Computed values

[MACE-MPA-0 (machine-learned potential)] Y2RhPt5 [Pbam], neutral Pt vacancy (site 2 of 3), 32-atom cell, from the pure elements: defect formation energy = 1.68 eV
[PBEsol] MgMn2SnO6 [R3], neutral Sn on the Mn site (site 1 of 2), 40-atom supercell, elemental reference states: defect formation energy = 0.65 eV
[PBEsol] weberite-type Na2Te2O7, Mg-on-Na substitution (site 1 of 2), 1/8 substitution: substitution energy = -1.71 eV
[r²SCAN] HfRuFeGa [F-43m], (110)-oriented surface, t_film = 8.6 Å: mean distance to the closest neighbouring atom = 2.587 Å, z_max − z_min of the slab's atomic positions = 6.668 Å, shortest interatomic distance d_min = 2.545 Å
[r²SCAN+D3(BJ)] TeSO4 [Ima2]: calculated band gap = 3.47 eV
[vdW-DF2] RuPd7Pt [Imm2] (remark: doubtful): magnetic moment = 0.53 Bohr magnetons per atom
[rVV10] Ta3MoS7Se [R3m], neutral S-site vacancy (site 4 of 7), 36-atom supercell, elemental reference states: defect formation energy = 2.83 eV
[r²SCAN+SOC] NbIr [P4/mmm], (101)-oriented surface, t_film = 9.1 Å (remark: doubtful: the cells may differ in a second way, such as a distortion that only some of them made, so their differences needn't come from the stated change): DOS near EF (about ±0.2 eV) = 0.866 states/eV per atom
[HSE06] MgCd2Se3 [Cc]: calculated band gap = 2.18 eV
[rSCAN] Cs2CdGeS4 [I-4] (remark: doubtful: it includes the strain energy of another functional's geometry): E_form = -1.00 eV per atom
[PBEsol] CaPbSn2TeS3 [C2/m]: E_form = -0.74 eV per atom
[PBEsol] TiWNi2Si2 [P21/m], (010)-oriented surface, t_film = 3.6 Å: γ_surf = 2.60 J m⁻²
[PET-OMat-S (machine-learned potential)] Pt3Al [P4/mbm]: atomic volume = 15.1 Å³/atom
[LDA] Ti6GaSn2 [P31m], neutral native Sn interstitial, 27-atom supercell, elemental reference states (remark: doubtful: it includes the strain energy of another functional's geometry): defect formation energy = 2.86 eV
[HSE06] Zr3GeN2 [P63/mmc], neutral N on the Ge site, periodic cell with 36 atoms: DOS near EF (about ±0.4 eV) = 0.316 states/eV per atom
[HSE12s] Ti4Cu3O12 [Im-3], W substituting for Ti, 1 in 8: DOS near EF (about ±0.4 eV) = 0.312 states/eV per atom
[r²SCAN] La2NiN2 [Fmmm]: a-axis lattice constant = 5.309 Å, b = 5.310 Å, lattice constant c = 12.06 Å, crystal density = 7.123 g/cm^3, mean distance to the closest neighbouring atom = 2.081 Å, mean separation ⟨d⟩ between nickel and its 2 closest neighbors = 1.875 Å
[r²SCAN] Ca2Pt3Sn [R-3m], Ni-on-Pt substitution, 1/12 substitution: a-axis lattice constant = 5.642 Å, lattice constant c = 12.91 Å, average bond length at the dopant site (12 nearest neighbors) = 2.966 Å, change in cell volume per atom = -0.988 %
[PBEsol] PdNi7GeSi7 [Pm], neutral Si-site vacancy (site 3 of 7), periodic cell with 32 atoms: DOS near EF (about ±0.4 eV) = 0.308 states/eV per atom
[r²SCAN] MgIrP [Pnma], (100)-oriented surface, t_film = 6.4 Å: γ_surf = 1.23 J m⁻²
[PET-OMat-S (machine-learned potential)] SrPtZn [P-62m]: elastic tensor component C44 = 39.32 GPa, Poisson's ratio from the Hill-averaged bulk and shear moduli = 0.348, longitudinal sound velocity vl (polycrystalline) = 3.179 km s⁻¹, transverse elastic wave velocity in the polycrystal = 1.535 km s⁻¹, θD from elastic constants = 181.8 K
[HSE06] beta-trilithium tantalate, Re-on-Ta substitution, 1/4 substitution: a-axis lattice constant = 8.436 Å, b = 8.442 Å, lattice constant c = 9.311 Å, average bond length at the dopant site (6 nearest neighbors) = 1.975 Å, change in cell volume per atom = -0.765 %
[rSCAN] Ga2PbBr6 [R3], Sn-on-Ga substitution (site 1 of 2), 1/8 substitution: total magnetization of the cell = 1 μ_B, highest spin magnetic moment among all atomic sites = 0.334 μ_B
[PBEsol] U2Ir2Sn [P4/mbm], neutral Ir on the Sn site, periodic cell with 30 atoms: DOS near EF (about ±0.4 eV) = 2.189 states/eV per atom, spin polarisation of the electronic states near the Fermi level = 41.14 %, total magnetization of the cell = 9.517 μ_B, highest spin magnetic moment among all atomic sites = 0.778 μ_B
[LDA] calcium subnitride [R-3m], O-on-N substitution, 1/16 substitution: substitution energy = -3.48 eV
[r²SCAN] Sc2Ru3Co [R-3m], neutral Co-site vacancy, 24-atom supercell, elemental reference states: defect formation energy = 1.71 eV
[PBEsol] Nb4Mn5Al [P4/mmm], (110)-oriented surface, t_film = 6.4 Å: calculated band gap = 0.00 eV
[SOGGA] TaMo15 [Pm-3m], Nb-on-Mo substitution (site 2 of 4), 1/30 substitution: DOS near EF (about ±0.4 eV) = 0.575 states/eV per atom
[r²SCAN] Sr2CuCrO3S [P4/nmm]: highest spin magnetic moment among all atomic sites = 2.440 μ_B
[HLE16] BaSrS2O8 [P-3m1], vanadium-on-S substitution, 1/6 substitution: total magnetization of the cell = 0.999 μ_B, highest spin magnetic moment among all atomic sites = 0.394 μ_B
[HSE06] Mn3Ga2Al2 [C2/m], (100) surface, 8.1 Å film (remark: doubtful: it includes the strain energy of another functional's geometry): γ_surf = 1.30 J m⁻²
[r²SCAN-L] Hf2SnSe6, Pb-on-Sn substitution in a sheet, 1/4 substitution: calculated largest energy gap near the Fermi level = 0.682 eV, calculated highest occupied to lowest unoccupied eigenvalue gap = 0.188 eV